## a-SiO₂ with a surface Si-CH₃ concentration of 4.1 × 10¹⁴ cm⁻², etch step (*O)2Si(CH3)2 + HF(g) + H2O(g) → (*O)2SiF(CH3) + CH4(g) + H2O(g) (HF replacing CH3, with H2O as the proton's relay), 1.45 nm² slab cell, reaction at the Si with starting bonds of 1.64 and 1.65 Å to O and 1.84 and 1.85 Å to C, of which the 1.85 Å one is cleaved
transition-state theory on HSE06-D3(BJ)//r2SCAN+rVV10 with a ωB97M-V cluster correction results
remark: r2SCAN+rVV10 missed its lab check on barriers; may include the release of crowding strain; one patch of a glass that a learned potential made; one site of one small amorphous model
log10 of the rate constant of crossing the barrier in s⁻¹ (from the adsorbed state, 25 °C): -27.5
log10 of the rate constant of crossing the barrier in s⁻¹ (from the adsorbed state, 250 °C): -11.3
log10 of the rate constant of crossing the barrier in s⁻¹ (from the adsorbed state, 600 °C): -2.7